Q: What does r2SCAN meta-GGA give for Bi2Nb3S6 (P6_3/mcm, No. 193)?
A: The modulus of rigidity is 27 GPa and the Young's modulus E is 73 GPa.

Task: estimate the r2SCAN meta-GGA result for In6Zr9N13 (R3m, No. 160).
Answer: modulus of rigidity 57 GPa and Young's modulus E 148 GPa

Task: estimate the r2SCAN meta-GGA result for CsSc16N16 (Cmmm, No. 65).
Answer: modulus of rigidity 41 GPa and Young's modulus E 104 GPa

Task: estimate the r²SCAN+rVV10 result for Na5WSbSe8 (I-4m2, No. 119).
Answer: modulus of rigidity 9 GPa and Young's modulus E 24 GPa